Computed values

crystal  symmetry  system  experimental value  theory  calculated bandgap [eV]
ZnO (zinc oxide)  P6_3/mmc, hexagonal  -  ZnO (hexagonal): band gap = 3.3 eV (298 K, direct, approximate)  GW (G₀W₀@PBE)  1.9
LiMg6GaO8 (lithium magnesium gallium oxide)  P4/mmm, tetragonal  +1% uniaxial strain along [110]  -  MS2  2.7
Pd2RuPtSi8  Pmm2  on the lattice of Co2RuPtSi8  -  r²SCAN  0.0
Sn3GeO8  C2/m, monoclinic  -1.6% uniaxial strain along [010]  -  PBE  0.9